hexagonal Zr$_{6}$RuCd$_{2}$ in P$\bar{6}$2m, #189 was studied in DFT-HSE06, where its lowest ω$_{opt}$(Γ) (< 0 if imaginary) equals 62.53 cm-1.
cubic Be$_{3}$HgS$_{4}$ in P$\bar{4}$3m, #215 was studied in PBE0, where its lowest ω$_{opt}$(Γ) (< 0 if imaginary) equals 91.26 cm-1.
Within DFT-PBEsol, tetragonal Sr$_{2}$Pd$_{4}$ZnGe$_{3}$ in P$\bar{4}$m2, #115 is found to have a lowest ω$_{opt}$(Γ) (< 0 if imaginary) of 53.12 cm-1.
Within DFT (LDA), orthorhombic carbon dioxide (CO$_{2}$) in Pbcn, #60 is found to have a lowest ω$_{opt}$(Γ) (< 0 if imaginary) of -36.67 cm-1.
Pt2ZnSi2 in C2/m was studied in DFT-HSE06, where its lowest ω$_{opt}$(Γ) (< 0 if imaginary) equals 63.81 cm-1.
monoclinic ZrV$_{6}$Mn$_{2}$ in C2/m, #12 was studied in DFT-PBEsol, where its lowest ω$_{opt}$(Γ) (< 0 if imaginary) equals 84.71 cm-1.
PdMoO4 in P2/c was studied in PET-OMat-S (machine-learned potential), where its lowest ω$_{opt}$(Γ) (< 0 if imaginary) equals 95.63 cm-1.
tetragonal SrCrFeP$_{2}$ in I$\bar{4}$m2, #119 was studied in PET-OMat-S (machine-learned potential), where its lowest ω$_{opt}$(Γ) (< 0 if imaginary) equals 112.0 cm-1.
orthorhombic TaCo$_{6}$Ge$_{5}$ in Cmmm, #65 was studied in PET-OMat-S (machine-learned potential), where its lowest ω$_{opt}$(Γ) (< 0 if imaginary) equals -58.85 cm-1.
Within SevenNet-l3i5 (machine-learned potential), Fe5Ge3 in I4/mcm is found to have a lowest ω$_{opt}$(Γ) (< 0 if imaginary) of 60.34 cm-1.
orthorhombic InAl$_{3}$PSb$_{3}$ in Pmm2, #25 was studied in DFT-r2SCAN, where its lowest ω$_{opt}$(Γ) (< 0 if imaginary) equals 44.66 cm-1.
Within DFT-HSE06, trigonal Pb$_{4}$CGe$_{3}$ in P3m1, #156 is found to have a lowest ω$_{opt}$(Γ) (< 0 if imaginary) of 14.75 cm-1.